First-principles data

* α-cristobalite SiO₂(101) surface with a single-silanol density of 4.9 nm⁻², reaction O-VCl3* + NH3 → O-VCl2(NH2)* + HCl (co-reactant's ligand exchange; following O-H* + VCl4 → O-VCl3* + HCl; the grafted V is bonded to one O and one OH of the surface), 1.63 nm² surface cell: HSE06-D3(BJ)//r2SCAN+rVV10 (remark: not checked against measurements) E_ads of the unreacted molecule (negative = bound) -1.37 eV, E_rxn (separated products vs. separated reactants) 0.49 eV, E_rxn at the most stable site found (separated products vs. separated reactants) 0.28 eV, pre-desorption reaction energy, from separated reactants to adsorbed products 0.23 eV, desorption energy of the gas-phase product 0.26 eV